DFT results

Within HSE06@PBE, ordered MoSe0.5Te1.5 (P3m1) ((0001) in-plane biaxial strain of -0.75%) is found to have a theoretical energy band gap of 0.88 eV.
ordered In0.625Al0.25Ga0.125S (C2) was studied in PBEsol, where its mean atomic volume equals 22.7 Å³/atom.